1. reaction RhCp(CO)2* + O* → Rh(cyclo[CCHCHCHCH])(CO)2* + OH* on Rh(211) precovered with 7.9 O per nm², 1.78 nm² cell: RPBE//rev-vdW-DF2 (remark: the barrier may be too high, as the path starts above the reactants' lowest state; the layer rearranges into a higher form than its reference, and a lower one may exist; the clean surface's cell may differ in width) energy of the transition state less that on the clean surface, both relative to the gas 3.92 eV
2. Si₃H₈* → SiH₃SiH₂SiH₂* + H* on Si-terminated PtSi(011) (b < a < c) with 5.1 F nm⁻² preadsorbed, 1.58 nm² cell: r²SCAN+rVV10//rev-vdW-DF2 (remark: the same calculation in rev-vdW-DF2 missed its lab check on clean surfaces' barriers; it binds differently on the clean surface) energy of the transition state less that on the clean surface, both relative to the gas 0.13 eV
3. reaction SiH₂I₂* → SiHI₂* + H* on Ru/Si-terminated CsCl-type RuSi(110) precovered with 12.3 O per nm², 0.97 nm² cell: optB88-vdW//rev-vdW-DF2 (remark: the same calculation in rev-vdW-DF2 missed its lab check on clean surfaces' barriers; the layer has a lower arrangement that the search missed; the surface itself rearranges; counts from the reactant's rearranged layer; the search may have missed a lower arrangement of the layer; may include a further rebuilding of the surface; it binds differently on the clean surface; the clean surface's value is doubtful) energy of the transition state less that on the clean surface, both relative to the gas 1.65 eV
4. HCOOH(ads) → HCOO(ads) + H(ads) on acetylacetonate-covered Mo(110) (2.3 ligands/nm²), 1.75 nm² cell, acac: acetylacetonate: optB88-vdW//rev-vdW-DF2 (remark: the same calculation in rev-vdW-DF2 missed its lab check on clean surfaces' barriers; the layer has a lower arrangement that the search missed; the clean surface's cell may differ in width) energy of the transition state less that on the clean surface, both relative to the gas 0.42 eV
5. Ru(acac)2(CO)₂* → Ru(acac)2(CO)* + CO* on Zn-modified Ru(0001) (Zn coverage 15.7 nm⁻²), 1.59 nm² cell, acac: acetylacetonate: RPBE//rev-vdW-DF2 (remark: it binds differently on the clean surface) energy of the transition state less that on the clean surface, both relative to the gas 3.03 eV
6. the reaction SiH3CH3* → CH3* + SiH3* on Si-terminated MnP-type RhSi(011) (axes b < a < c) precovered with 8.8 Cl per nm², 1.58 nm² cell: r²SCAN+rVV10//rev-vdW-DF2 (remark: the same calculation in rev-vdW-DF2 missed its lab check on clean surfaces' barriers; the saddle has no imaginary mode on a rigid slab; it binds differently on the clean surface) energy of the transition state less that on the clean surface, both relative to the gas -0.98 eV
7. MoCl₃(ads) → MoCl₂(ads) + Cl(ads) on Mo₃Si(110) (Si termination, Si precoverage 17.7 nm⁻²), 1.35 nm² cell: r²SCAN+rVV10//rev-vdW-DF2 (remark: the same calculation in rev-vdW-DF2 missed its lab check on clean surfaces' barriers; the surface itself rearranges; the search may have missed a lower arrangement of the layer; the clean surface's value is doubtful) energy of the transition state less that on the clean surface, both relative to the gas 0.28 eV
8. reaction (Cp)* → cyclo[CCHCHCHCH]* + H* on Si-terminated NiSi2(111) precovered with 15.6 Si per nm², 1.15 nm² cell: rev-vdW-DF2 (remark: this method missed its lab check on clean surfaces' barriers; the barrier may be too high, as the path starts above the reactants' lowest state; the surface itself rearranges) energy of the transition state less that on the clean surface, both relative to the gas 0.41 eV
9. reaction IrCp(CO)2* + O* → IrCp(CO)* + CO2* on Ir(111) precovered with 5.0 O per nm², 1.61 nm² cell: rev-vdW-DF2 (remark: this method missed its lab check on clean surfaces' barriers; the clean surface's cell may differ in width; the clean surface's value is doubtful; it binds differently on the clean surface) energy of the transition state less that on the clean surface, both relative to the gas 1.86 eV
10. elementary step SiH₃N(CH₃)₂(ads) → SiH₂N(CH₃)₂(ads) + H(ads) on NiSi(111) terminated by both Ni and Si, at a 1-dimethylamino-2-propoxide precoverage of 1.9 nm⁻², 1.54 nm² cell, dmap: 1-dimethylamino-2-propoxide: RPBE//rev-vdW-DF2 (remark: the layer has a lower arrangement that the search missed; it binds differently on the clean surface; the clean surface's cell may differ in width; the clean surface's value is doubtful) energy of the transition state less that on the clean surface, both relative to the gas 0.15 eV
11. the reaction SiH4* → SiH3* + H* on Si-terminated TaSi2(10-12) precovered with 9.2 Cl per nm², 1.53 nm² cell: RPBE//rev-vdW-DF2 (remark: the layer has a lower arrangement that the search missed; the surface itself rearranges; the layer rearranges into a higher form than its reference, and a lower one may exist; may include a further rebuilding of the surface; the layer is metastable; it binds differently on the clean surface; the top lies below the separated reactants or products) energy of the transition state less that on the clean surface, both relative to the gas 1.87 eV
12. reaction Sc(acac)3* → Sc(CH3C(O)CHC(CH2)O)(acac)2* + H* on Al/Sc-terminated Al3Sc(111) precovered with 3.4 C2H5 per nm², 2.03 nm² cell, acac: acetylacetonate: r²SCAN+rVV10//rev-vdW-DF2 (remark: the same calculation in rev-vdW-DF2 missed its lab check on clean surfaces' barriers) energy of the transition state less that on the clean surface, both relative to the gas 2.06 eV